First-principles data

[LDA] RbCoBiCl6 (P312), no spin (remark: doubtful: it includes the strain energy of another functional's geometry): energy relative to the ferromagnetic start = 344.6 meV per Co atom
[TM] Co2Au10InSn3 (Cm), no spin (remark: doubtful: it includes the strain energy of another functional's geometry): energy relative to the ferromagnetic start = 185.0 meV per Co atom
[HSE12] Co8BC3 (C2/m), spins alternating (010) planes (remark: doubtful: it includes the strain energy of another functional's geometry): energy relative to the ferromagnetic start = -27.42 meV per Co atom
[WC] B2 CoSi, spins alternating (110) planes (remark: doubtful: it includes the strain energy of another functional's geometry): energy relative to the ferromagnetic start = 8.26 meV per Co atom
[N12] BaCo2GaAs (Cmme), no spin (remark: doubtful: it includes the strain energy of another functional's geometry): energy relative to the ferromagnetic start = 0.77 meV per Co atom
[vdW-DF-cx] CoSnF6 (I4/m), spins alternating (001) planes (remark: doubtful: it includes the strain energy of another functional's geometry): energy relative to the ferromagnetic start = -6.94 meV per Co atom
[WC] ScCoC (P42/mmc), spins alternating (001) planes (remark: doubtful: it includes the strain energy of another functional's geometry): energy relative to the ferromagnetic start = 3.06 meV per Co atom
[PBEsol] LaCoPtSi2 (P4/nmm), spins alternating (100) planes: energy relative to the ferromagnetic start = 20.14 meV per Co atom
[PBEsol] double perovskite Ca2CoWO6, no spin: energy relative to the ferromagnetic start = 177.2 meV per Co atom
[r²SCAN] CoAl6 (R-3m), spins alternating (0001) planes (remark: doubtful: it includes the strain energy of another functional's geometry): energy relative to the ferromagnetic start = 17.38 meV per Co atom
[PBEsol] CdCoF5 (Immm), no spin (remark: doubtful: two programs disagree under PBEsol): energy relative to the ferromagnetic start = 99.45 meV per Co atom
[WC] NbAl2Co (I4/mmm), no spin (remark: doubtful: it includes the strain energy of another functional's geometry): energy relative to the ferromagnetic start = 10.73 meV per Co atom
[r²SCAN] Co5Al (Amm2), no spin (remark: doubtful: it includes the strain energy of another functional's geometry): energy relative to the ferromagnetic start = 373.4 meV per Co atom
[HSE06] TaCo4Au (F-43m), spins alternating (001) planes (remark: doubtful: it includes the strain energy of another functional's geometry): energy relative to the ferromagnetic start = 291.6 meV per Co atom
[r²SCAN] WCoPt2 (I4/mmm), no spin (remark: doubtful: it includes the strain energy of another functional's geometry): energy relative to the ferromagnetic start = 174.9 meV per Co atom
[WC] Co8Sn (I4/mmm), no spin (remark: doubtful: it includes the strain energy of another functional's geometry): energy relative to the ferromagnetic start = 153.8 meV per Co atom
[r²SCAN] Ba2CoPO6 (Fm-3m), no spin (remark: doubtful: the reference from which the result counts may be unsound): energy relative to the ferromagnetic start = 1269 meV per Co atom
[optB88-vdW] Co4Ag3Al (Cm), no spin (remark: doubtful: it includes the strain energy of another functional's geometry): energy relative to the ferromagnetic start = 136.6 meV per Co atom
[r²SCAN] K2Pd2CoS4 (Fmmm), spins alternating (010) planes (remark: doubtful: it includes the strain energy of another functional's geometry): energy relative to the ferromagnetic start = -5.65 meV per Co atom
[OFR2] Co6Ga5Ge (Cmmm), spins alternating (001) planes (remark: doubtful: it includes the strain energy of another functional's geometry): energy relative to the ferromagnetic start = 0.10 meV per Co atom
[LDA] Ta2Co6B (Fm-3m), no spin (remark: doubtful: differences from other cells or methods may come from unequal k-meshes, smearings or other settings): energy relative to the ferromagnetic start = 0.00 meV per Co atom
[HSEsol] Nb2CoAl4 (Cm), spins alternating (010) planes (remark: doubtful: it includes the strain energy of another functional's geometry): energy relative to the ferromagnetic start = 7.80 meV per Co atom
[WC] dhcp Co, no spin (remark: doubtful: it includes the strain energy of another functional's geometry): energy relative to the ferromagnetic start = 162.8 meV per Co atom
[HSE06] LaCoGe (P4/nmm), spins alternating (001) planes (remark: doubtful: it includes the strain energy of another functional's geometry): energy relative to the ferromagnetic start = -8.55 meV per Co atom
[rMS-RPBEl] Sr2CoO3Cl (P4/nmm), no spin (remark: doubtful: it includes the strain energy of another functional's geometry): energy relative to the ferromagnetic start = -264.9 meV per Co atom
[LDA] CoPtBr6 (C2/m), spins alternating (010) planes (remark: doubtful: it includes the strain energy of another functional's geometry): energy relative to the ferromagnetic start = 0.54 meV per Co atom
[WC] Co2AgAl4 (R-3m), spins alternating (11-20) planes (remark: doubtful: it includes the strain energy of another functional's geometry): energy relative to the ferromagnetic start = 14.23 meV per Co atom
[HSE06] Hf2CoIn (P4/mmm), spins alternating (100) planes (remark: doubtful: it includes the strain energy of another functional's geometry): energy relative to the ferromagnetic start = 23.85 meV per Co atom
[SOGGA11] CoGaB2O6 (R-3), no spin (remark: doubtful: it includes the strain energy of another functional's geometry): energy relative to the ferromagnetic start = -799.1 meV per Co atom
[WC] Co3GeSi (Cmcm), spins alternating (100) planes (remark: doubtful: it includes the strain energy of another functional's geometry): energy relative to the ferromagnetic start = 12.31 meV per Co atom
[PBEsol] Sr2CaCoS6 (P2_1/c), no spin (remark: doubtful): energy relative to the ferromagnetic start = 4.57 meV per Co atom
[LDA] Co3N (P6322), spins alternating (0001) planes (remark: doubtful: it includes the strain energy of another functional's geometry): energy relative to the ferromagnetic start = 37.87 meV per Co atom